Simulation summary

compound, symmetry, theory, remark, result
rhombohedral Al2SeS, "R3m, #160", r2SCAN+rVV10, -, computed minimum direct energy gap 2.776 eV
trigonal W3ReS5Se3, "P3m1, #156", GFN1-xTB (tight binding), doubtful: it relaxed to a cell whose proportions differ from the given one's by over 8%, computed electronic band gap 0.00 eV
orthorhombic BiSeBr, "Pnma, #62", r2SCAN+D3(BJ), -, electron band mass 0.33 m_e
tetragonal Sr2ZrTiO6, "I4/m, #87", r²SCAN, doubtful: it includes the strain energy of another functional's geometry, E − E(P4/mmm) -23.55 meV per atom